* AlMe2Cl adsorbed on Ru(0001), with a quarter layer of O in hcp hollows (2×2), molecularly adsorbed at 0.99 per nm²: vdW-DF2 (remark: not checked against measurements; counts from the monomer, though the vapour can be largely dimers) ΔE_ads (negative means binding) -1.75 eV
* atomic H adsorbed on Ge(111), with one H on each top Ge atom, coverage of 0.80 nm⁻²: RPBE-D3//r2SCAN+rVV10 (remark: not checked against measurements; at best metastable, as a reacted form is lower in r2SCAN+rVV10; a bond of the surface opens) ΔE_ads (negative means binding) -0.84 eV, E(adsorbate/surface) − E(surface) − ½E(H₂) 1.45 eV
* BH₂F on Mo(321): optB88-vdW//rev-vdW-DF2 (remark: the same calculation in rev-vdW-DF2 missed its lab check) binding energy to the surface (negative if bound) -1.87 eV, E_form (ref. BH₃(g), HF(g), H₂(g)) -3.33 eV
* Mo(CO)₆ adsorption complex on hydroxylated m-HfO₂(1̄11) (2.3 terminal OH/nm², 2.3 bridging OH/nm², 2.3 H₂O/nm²), molecularly adsorbed at 0.76 per nm²: ωB97M-V//r2SCAN+rVV10 (remark: not checked against measurements) ΔE_ads (negative means binding) -0.68 eV
* adsorbed SiCl₃I on Si-terminated NbSi₂(101̄2): r2SCAN+rVV10//rev-vdW-DF2 (remark: the same calculation in rev-vdW-DF2 missed its lab check) binding energy to the surface (negative if bound) -0.56 eV, ΔE_form (ref. HCl(g), SiH₄(g), HI(g), H₂(g)) -3.70 eV
* F₂ adsorption on fluorinated β-Ga₂O₃(010) (2.9 F_t and 8.7 F_br per nm²), molecularly adsorbed at 0.73 per nm²: HSE06-D3//r2SCAN+rVV10 (remark: not checked against measurements; the surface is metastable, as it has a lower form; at best metastable, as a reacted form is lower in r2SCAN+rVV10) ΔE_ads (negative means binding) -0.04 eV
* CF3 adsorbed on α-quartz SiO2(0001) with 9.7 geminal silanols per nm², coverage 0.70 per nm², intact: r2SCAN+rVV10 (remark: this method missed its lab check) ΔE_ads (negative means binding) -0.24 eV
* H2O adsorbed on Si-terminated Mo5Si3(110): rev-vdW-DF2 (remark: this method missed its lab check) binding energy to the surface (negative if bound) -0.46 eV